Calculated properties

Formula  System  Functional  Remark  Result
isolated system of one neutral hafnium atom and one neutral lead atom  lowest-energy electronic solution found, head-on encounter, energy as ECM  scalar-relativistic PBE0  not checked against measurements  closest-approach distance at 300 eV 1.025 Å; closest-approach distance at 1000 eV 0.779 Å; closest-approach distance at 3000 eV 0.588 Å
an isolated pair of neutral Fe and Co atoms  lowest electronic state found, head-on collision, by centre-of-mass energy  scalar-relativistic PBE0  not checked against measurements  closest-approach distance at 1000 eV 0.517 Å; closest-approach distance at 3000 eV 0.3647 Å
an isolated pair of neutral Zn and Se atoms  lowest electronic state found, head-on collision, by centre-of-mass energy  scalar-relativistic Hartree-Fock  not checked against measurements  closest-approach distance at 1 eV 1.935 Å; closest-approach distance at 3 eV 1.755 Å; closest-approach distance at 10 eV 1.520 Å; closest-approach distance at 30 eV 1.274 Å; closest-approach distance at 100 eV 1.008 Å; closest-approach distance at 300 eV 0.800 Å
isolated system of one neutral helium atom and one neutral cesium atom  lowest-energy electronic solution found, head-on encounter, energy as ECM  scalar-relativistic PBE0  not checked against measurements  closest-approach distance at 1000 eV 0.294 Å; closest-approach distance at 3000 eV 0.170 Å
isolated system of one neutral beryllium atom and one neutral tungsten atom  lowest-energy electronic solution found, head-on encounter, energy as ECM  scalar-relativistic CCSD(T)  not checked against measurements  closest-approach distance at 300 eV 0.578 Å; closest-approach distance at 1000 eV 0.3861 Å; closest-approach distance at 3000 eV 0.247 Å
isolated system of one neutral palladium atom and one neutral mercury atom  lowest-energy electronic solution found, head-on encounter, energy as ECM  scalar-relativistic Hartree-Fock  not checked against measurements  closest-approach distance at 1000 eV 0.750 Å; closest-approach distance at 3000 eV 0.552 Å
isolated system of one neutral neon atom and one neutral niobium atom  lowest-energy electronic solution found, head-on encounter, energy as ECM  scalar-relativistic LDA  not checked against measurements  closest-approach distance at 1 eV 1.866 Å; closest-approach distance at 3 eV 1.678 Å; closest-approach distance at 10 eV 1.438 Å; closest-approach distance at 30 eV 1.184 Å; closest-approach distance at 100 eV 0.898 Å; closest-approach distance at 300 eV 0.677 Å
an isolated pair of neutral Sn and Hg atoms  lowest electronic state found, head-on collision, by centre-of-mass energy  scalar-relativistic Hartree-Fock  not checked against measurements  closest-approach distance at 1000 eV 0.770 Å; closest-approach distance at 3000 eV 0.565 Å
isolated system of one neutral calcium atom and one neutral zirconium atom  lowest-energy electronic solution found, head-on encounter, energy as ECM  scalar-relativistic r2SCAN  not checked against measurements; r2SCAN's free Zr atom has a configuration that isn't the lowest in CCSD(T)  closest-approach distance at 1 eV 2.081 Å; closest-approach distance at 3 eV 1.891 Å; closest-approach distance at 10 eV 1.621 Å; closest-approach distance at 30 eV 1.359 Å; closest-approach distance at 100 eV 1.063 Å
isolated system of one neutral silicon atom and one neutral iron atom  lowest-energy electronic solution found, head-on encounter, energy as ECM  scalar-relativistic MP2  not checked against measurements; far from CCSD(T), as second order isn't enough  closest-approach distance at 1 eV 1.530 Å; closest-approach distance at 3 eV 1.443 Å; closest-approach distance at 10 eV 1.305 Å; closest-approach distance at 30 eV 1.105 Å
isolated system of one neutral calcium atom and one neutral lanthanum atom  lowest-energy electronic solution found, head-on encounter, energy as ECM  scalar-relativistic r2SCAN  not checked against measurements; r2SCAN's free La atom has a configuration that isn't the lowest in CCSD(T)  closest-approach distance at 1 eV 2.272 Å; closest-approach distance at 3 eV 2.053 Å; closest-approach distance at 10 eV 1.767 Å; closest-approach distance at 30 eV 1.471 Å; closest-approach distance at 100 eV 1.142 Å
isolated system of one neutral molybdenum atom and one neutral tellurium atom  lowest-energy electronic solution found, head-on encounter, energy as ECM  scalar-relativistic MP2  not checked against measurements  closest-approach distance at 1000 eV 0.707 Å; closest-approach distance at 3000 eV 0.507 Å